Simulation summary

a Si dangling bond backed by three C near the nitrided SiO2/4H-SiC interface on the polar faces (0.7 Å into the 4H-SiC from interface 1, the Si face, (0001), of 4H-SiC against nitrided SiO2, total charge 0, reaction: Si-H + H′2 → Si-H′ + HH′) was studied in r2SCAN + transition-state theory with a kT/h prefactor (remark: one path at one site in one model; the same calculation in HSE06 missed its lab check), where its log₁₀ of the forward reaction rate (s⁻¹) including zero-point energy at 125 °C equals -17.5, its log₁₀ of the forward reaction rate (s⁻¹) including zero-point energy at 400 °C equals -4.8, its log10 of the backward rate constant in s⁻¹, including ZPE correction, at 125 °C equals -17.5 and its log10 of the backward rate constant in s⁻¹, including ZPE correction, at 400 °C equals -4.8.
Within HISS + transition-state theory with a kT/h prefactor, a Si dangling bond (backed by three Si, a centre of the Pb family) near the interface of SiO2 on Si0.75Ge0.25(110) strained to Si (0.7 Å into the Si0.75Ge0.25 from interface 2, total charge +1, reaction: Si-H + H in a bond of the channel → bare Si + H2) (remark: one path at one site in one model; the H2 is bound to the site; an end point may not be fully relaxed; the same calculation in HSE06 missed its lab check) is found to have a log₁₀ of the forward reaction rate (s⁻¹) including zero-point energy at 125 °C of 1.1, a log₁₀ of the forward reaction rate (s⁻¹) including zero-point energy at 400 °C of 6.1, a log10 of the backward rate constant in s⁻¹, including ZPE correction, at 125 °C of 4.1 and a log10 of the backward rate constant in s⁻¹, including ZPE correction, at 400 °C of 7.9.
Within RPBE + transition-state theory with a kT/h prefactor, a regular Si-O bond near the interface of SiO2 on Si(001) (0.7 Å into the amorphous SiO2 from interface 1, total charge 0, reaction: among the atoms of Si-O + H2, a step that breaks H-H and forms Si-H and O-H) (remark: one path at one site in one model; a more direct path may be much lower; not checked against measurements) is found to have a log₁₀ of the forward reaction rate (s⁻¹) including zero-point energy at 125 °C of -14.0, a log₁₀ of the forward reaction rate (s⁻¹) including zero-point energy at 400 °C of -2.8, a log10 of the backward rate constant in s⁻¹, including ZPE correction, at 125 °C of 6.0 and a log10 of the backward rate constant in s⁻¹, including ZPE correction, at 400 °C of 9.0.